When Ge3Ni2Pd2Si (Pm, No. 6) is calculated with MACE-MPA-0 (machine-learned potential), the formation energy from the elements is -0.4 eV atom⁻¹. When CoNiF4 (Cmmm) is calculated with DFT (PBEsol) (remark: doubtful: it includes the strain energy of another functional's geometry), the formation energy from the elements is -1.6 eV atom⁻¹. We ran PET-OMat-S (machine-learned potential) on C5Ge3Hf4Pb4 (P3m1, No. 156) (remark: doubtful: it includes the strain energy of another functional's geometry) and found that its formation energy from the elements is 0.6 eV atom⁻¹. When 1T-NbSe2 (P-3m1) is calculated with PBE+D3(BJ), the formation energy from the elements is -0.8 eV atom⁻¹. When Sc3TiAl2O9 (P4/mmm) is calculated with DFT (r2SCAN) (remark: doubtful: it includes the strain energy of another functional's geometry), the formation energy from the elements is -3.2 eV atom⁻¹. When Ga4Se3S (P3m1) is calculated with PBE+D3(BJ), the formation energy from the elements is -0.6 eV atom⁻¹. We ran rev-vdW-DF2 on SnMgSe2 (P-6m2) (remark: doubtful: it includes the strain energy of another functional's geometry) and found that its formation energy from the elements is -0.6 eV atom⁻¹. When HgMgS2 (P-4m2, No. 115) is calculated with r2SCAN+D4, the formation energy from the elements is -1.0 eV atom⁻¹.